## MgB₈H₆ (No. 12)
r²SCAN results
density: 0.92 g/cm³
signed distance to the hull of all other phases (positive above): 42 meV per atom
cohesion energy: 4.57 eV atom⁻¹

## TlMgGaF₆ (No. 74)
GW (G₀W₀@HSE06) results
calculated electronic band gap: 9.54 eV

## TlBaF₅ (No. 19)
HSE results
calculated electronic band gap: 4.38 eV

## La₂NbAg (No. 2)
r²SCAN results
density: 7.05 g/cm³
signed distance to the hull of all other phases (positive above): 58 meV per atom
cohesion energy: 4.37 eV atom⁻¹
DOS at the Fermi level: 1.01 per eV per atom

## Zr2O3(CO3) (P21/c)
r2SCAN+rVV10 results
formation enthalpy: -3.00 eV atom⁻¹

## Pt2TiSiS6 (P2/m)
r2SCAN+rVV10 results
mean atomic volume: 22.2 Å^3/atom

## FePtInO5 (P1)
r2SCAN+U results
formation enthalpy: -1.41 eV atom⁻¹

## LiMg₂CoFeS₅ (No. 5)
r²SCAN results
modulus of rigidity (G): 21 GPa
elastic modulus (E): 56 GPa

## Al2Mo4O9 (P-3c1)
r2SCAN+U results
net magnetization: 0.00 μB per atom

## ScWAs₃ (No. 8)
r2SCAN+rVV10 results
remark: the magnetic order is undecided
net magnetization: 0.00 μB per atom

## SrNi₅ (No. 62)
r²SCAN results
modulus of rigidity (G): 48 GPa
elastic modulus (E): 126 GPa

## Ti₂GeO₆ (No. 136)
HSE results
calculated electronic band gap: 3.02 eV